Calculated properties

Crystal	Symmetry	Case	Method	Remark	Result
orthorhombic ErCoSi(100) slab	Pnma	Er termination above Co	r2SCAN	4f moments left out	moment within spheres of topmost atoms (Co) 0.67 μB
orthorhombic Mn₃Co(112) slab	Immm	Mn₃Co termination above Mn₃Co	r2SCAN	-	moment within spheres of topmost atoms (Mn) 3.75 μB; moment within spheres of topmost atoms (Co) 1.72 μB